According to a mean-field microkinetic model on RPBE//rev-vdW-DF2 (worse than guessing on published processes), thermal-mode ALD Mo on Mo(321) (precursor: MoOCl4, co-reactant: H2) (doses: 10 Pa for 2 s then 100 Pa for 10 s, with 5 s purges) (remark: this model missed its lab check; every site acts as a step edge in the model; saturation is unsure, as dense layers rebuild the surface; etching; that may be false, as this functional puts deposition too far uphill; etching may be this functional's error) has a net Mo loading per cycle at T = 200 °C of -1.4 atoms/nm², a net Mo loading per cycle at T = 300 °C of -3.8 atoms/nm² and a net Mo loading per cycle at T = 400 °C of -32000 atoms/nm².
According to a mean-field microkinetic model on RPBE//rev-vdW-DF2 (worse than guessing on published processes), thermal ALD of Mo3Si on Si-terminated Mo3Si(110) from Mo(PF3)6, then SiH3Cl (doses: 10 Pa for 2 s then 100 Pa for 10 s, with 5 s purges) (remark: this model missed its lab check; no growth of Mo3Si; that may be false, as this functional puts deposition too far uphill) has a net Mo loading per cycle at T = 100 °C of 0.00 atoms/nm², a net Si loading per cycle at T = 100 °C of 0.00 atoms/nm², a net Mo loading per cycle at T = 200 °C of 0.00 atoms/nm², a net Si loading per cycle at T = 200 °C of 0.00 atoms/nm², a net Mo loading per cycle at T = 300 °C of 0.00 atoms/nm² and a net Si loading per cycle at T = 300 °C of 0.00 atoms/nm².
At the a mean-field microkinetic model on optB88-vdW//rev-vdW-DF2 (worse than guessing on published processes) level, thermal ALD of MoSi2 on Si-terminated tetragonal MoSi2(112) from MoI4, then SiH3CH3 (doses: 10 Pa for 2 s then 100 Pa for 10 s, with 5 s purges) (remark: this model missed its lab check; growth from the precursor alone may be false; saturation is unsure, as dense layers rebuild the surface; self-limited growth, off the film's composition; the amount may depend on the film's assumed reach) shows a net Mo loading per cycle at T = 300 °C of 7.5 atoms/nm² and a net Si loading per cycle at T = 300 °C of 6.1 atoms/nm².